Computed values

[HSE06 at r²SCAN's lattice] wurtzite AlN (P63mc), B on Al's site next to a vacancy of N, charge -1, C1 symmetry: average distance between the defect B atom and 2 neighboring N atoms = 1.535 angstrom